First-principles data

| formula | method | remark | rate per path of hopping along the step's foot (25 °C) [s⁻¹] | rate per path of hopping along the step's foot (100 °C) [s⁻¹] | rate per path of hopping along the step's foot (250 °C) [s⁻¹] | rate per path of hopping along the step's foot (400 °C) [s⁻¹] |
|---|---|---|---|---|---|---|
| isolated In adatom at the A-type step (square microfacet) of Pt(111) | transition-state theory on RPBE with PBEsol's prefactor | the same calculation in r2SCAN+rVV10 missed its lab check on barriers | 7.8e+06 | 1.1e+08 | 2.1e+09 | 1.1e+10 |